[r²SCAN+rVV10] GaAlSb2 (space group P-4m2), Sr on Ga's site, an ordered alloy: minimum Sr–Sb interatomic distance in charge state 0 = 3.06 Å, Sr off-site displacement, q = 0 = 0.95 Å, minimum Sr–Sb interatomic distance in charge state -1 = 3.11 Å, Sr off-site displacement, q = -1 = 1.06 Å